Si vacancy on the Si-terminated (101) surface of C11b WSi₂, ideal cut, lowest-energy termination
functional: RPBE
remark: the same calculation in r2SCAN missed its lab check on pure metals' adatoms; this ideal face wouldn't be stable in equilibrium; may not be converged with the cell's size
total activation energy of diffusion (E_form + E_mig) in the [010] direction, stoichiometric crystal at 300 °C: 2.99 eV
E_a of diffusion ⊥ [010], formation energy included, stoichiometric crystal at 300 °C: 3.32 eV